DFT results

an In4GaP4As(100) slab [No. 119] (6.2 Å thick film) was studied in PBEsol+D3, where its ionization potential equals 4.97 eV.
a MgCdS2(100) slab [No. 115] (18.3 Å thick film) was studied in DFT-LDA, where its ionization potential equals 6.27 eV.